First-principles data

crystal & symmetry & method & result \\
\hline
LiSi$_2$As$_3$ & Cc & r2SCAN & cell volume per atom 21.4 Å3/atom \\
ErNiSb2 & P4/nmm & r2SCAN & cell volume per atom 21.7 Å3/atom \\
Ti$_2$KAs$_2$H & P4/mmm & r2SCAN+rVV10 & highest magnetic moment on any atom 0.24 μ_B; spontaneous magnetization 0.08 T; magnitude of the spin polarization at the Fermi level 53 %; energy advantage of parallel spin alignment over the best alternative arrangement 0.6 meV per magnetic atom \\
LiSc2Po2Te2 & P-3m1 & r2SCAN+rVV10 & density ρ 6.30 g/cc; cohesive energy per atom 3.95 eV per atom; DOS at the Fermi level 0.308 per eV per atom \\